Calculated properties

[r2SCAN+rVV10] Ag3 P1 Se4 (Cm), spin-paired calculation: mass density = 5.83 g/cm³, atomisation energy per atom = 3.11 eV per atom
[PBEsol] hexagonal osmium monoboride: mass density = 16.35 g/cm³, decomposition energy (negative if stable) = -10 meV per atom, N(EF) = 0.27 per eV per atom
[vdW-DF3-opt2] Ge3 La2 Se5 Te5 (Pmn2_1): mass density = 6.11 g/cm³, decomposition energy (negative if stable) = 40 meV per atom, N(EF) = 0.16 per eV per atom
[PBEsol] Cd1 Os5 Ti6 (P4/mmm): mass density = 12.51 g/cm³, N(EF) = 0.43 per eV per atom